{"compound": "zinc-blende ZnSe", "observed": "band gap = 2.7 eV (p-type)", "method": "HSE06", "calculated min. direct gap [eV]": 2.42}
{"compound": "Be2 Ge1 N4 Si1", "space_group": "No. 82", "method": "HSE06", "calculated min. direct gap [eV]": 4.83, "D_calc [g/cm3]": 4.17, "ΔE vs. competing phases [meV/atom]": 8}
{"compound": "Ag2CdO4", "space_group": "I41/a", "method": "HSE06", "calculated min. direct gap [eV]": 2.15, "calculated Eg^SOC [eV]": 2.16}
{"compound": "N3 Ta1 Zn2", "space_group": "No. 36", "system": "NSP calculation", "method": "HSE06", "calculated min. direct gap [eV]": 0.67, "D_calc [g/cm3]": 7.03}
{"compound": "ordered ZnTe0.75Se0.25", "space_group": "No. 215", "method": "HSE06", "calculated min. direct gap [eV]": 2.09}
{"compound": "CsNi(SCN)3", "space_group": "P21/c", "method": "HSE06", "calculated min. direct gap [eV]": 3.41, "calculated Eg^SOC [eV]": 3.39}
{"compound": "Hg1 In4 P4 S1", "space_group": "No. 160", "method": "HSE06", "calculated min. direct gap [eV]": 1.12, "calculated Eg^SOC [eV]": 1.08}
{"compound": "Ba5 Ca1 Ir4 O18", "space_group": "No. 1", "method": "HSE06", "calculated min. direct gap [eV]": 2.21}
{"compound": "Be1 Cd4 S5", "space_group": "No. 82", "method": "HSE06", "calculated min. direct gap [eV]": 2.60, "calculated Eg^SOC [eV]": 2.58}
{"compound": "K2NiF4-type Ca2GeO4", "space_group": "No. 139", "method": "HSE06", "calculated min. direct gap [eV]": 5.61, "calculated Eg^SOC [eV]": 5.09}
{"compound": "In2 Te3", "space_group": "No. 9", "observed": "In2 Te3 (F-43m): smallest direct gap = 1.14 eV (298 K); In2 Te3 (sphalerite, high-temperature, F-43m): band gap = 1.0 eV (298 K, approximate)", "method": "HSE06", "calculated min. direct gap [eV]": 1.30, "calculated Eg^SOC [eV]": 1.09}
{"compound": "As1 Ba2 Ho1 O6", "space_group": "No. 225", "method": "HSE06", "remark": "4f levels left out", "calculated min. direct gap [eV]": 5.30}